First-principles data

Within GGA-PBEsol, the (0 1 0) facet of α-bismuth sesquioxide (8.1 Å thick film) is found to have an ionization potential of 5.10 eV.